{"compound": "amorphous InGaZnO₄ (a-InGaZnO₄)", "system": "O atom (bonded to 1 Ga and 3 Zn; 2.88 Å from the defect) at an O vacancy holding one H (charge +1; as H on metal; the missing O was bonded to 1 In, 1 Ga and 2 Zn; nearest metals Ga at 2.0 Å, Zn at 2.2 Å, Zn at 2.4 Å, In at 3.0 Å and Ga at 3.1 Å)", "method": "LAK on r2SCAN geometries", "remark": "such values missed their lab check; a learned potential made the glass", "quadrupole coupling C_Q of ¹⁷O [MHz]": 1.46}